Simulation summary

Within r2SCAN+rVV10, Ca3SbN (space group Pm-3m) is found to have an energy above the convex hull of competing phases of -136 meV per atom.

Within DFT-r2SCAN, Li6MgBr6Cl2 (space group Fm-3m, No. 225) is found to have a formation energy per atom of -1.81 eV/atom.

Within a learned potential, Reuss's bound at 300 K, on a structure that the potential relaxed and DFT didn't, Tb2Rh2In (space group Immm, No. 71) is found to have a Reuss bulk modulus at 300 K from a machine-learning interatomic potential of 106.2 GPa.

Within DFT-r2SCAN, LaCoGe2 (space group Cmcm) is found to have a formation energy per atom of -0.66 eV/atom.

NaCoGe (space group P4/nmm, No. 129) (spin polarization neglected) was studied in DFT-r2SCAN, where its density ρ equals 4.85 g/cm³, its cohesive energy equals 3.32 eV/atom and its DOS(EF) equals 0.261 per eV per atom.

Na2Li2AgCl5 (space group Immm) was studied in DD-RSH-CAM with spin-orbit coupling, where its computed band gap Eg equals 6.48 eV.

Within DFT-r2SCAN, LiLa4AgO8 (space group Cmmm, No. 65) is found to have a formation energy per atom of -2.94 eV/atom.

InGaS3 (space group R3m, No. 160) was studied in r2SCAN+rVV10, averaged at 300 K, where its average effective mass of holes equals 1.89 m_0.

Within DFT-HSE06, HoSI (space group Pmmn) (remark: 4f levels left out) is found to have a computed Eg (direct) of 3.35 eV.

Within DFT-r2SCAN, KAg2SbS4 (space group I-42m, No. 121) is found to have a conduction-band effective mass of 0.28 m_0.

Within DFT-r2SCAN, GaTeI (space group Pna21, No. 33) (gap: own, wavelength: 589, thickness: 500) is found to have a computed energy of the absorption threshold above the fundamental gap of 0.17 eV, a computed Kane energy at the minimum direct band gap of 0.27 eV, a n(589 nm) of 2.96 and a birefringence (λ = 589 nm) of 0.404.

BaRh (space group Cmcm, No. 63) was studied in DFT-r2SCAN, where its phonon-limited resistivity at 300 K along the most conductive direction (r2SCAN) equals 13.49 μΩ·cm.